Simulation summary

formula & system & theory & remark & energy of the transition state with respect to the separated reactants [eV] & shift of the transition-state energy by the inhibitor, inhibited less uninhibited surface, each at its best site [eV] \\
\hline
a-HfO2 slab with 6.7 surface OH per nm² & reaction O-H* + Hf(OiPr)4 → O-Hf(OiPr)3* + iPrOH (Hf(OiPr)4 = tetraisopropoxohafnium) at a full inhibitor layer of aniline (bound by aniline + OH* → C6H6N* + H2O; 4.2 per nm²), 1.19 nm² surface unit cell & ωB97M-V//r²SCAN+rVV10 & not checked against measurements; a surface atom is drawn up, over an unknown barrier; an unconfirmed saddle; one patch of a glass that a learned potential made & 0.65 & 3.39 \\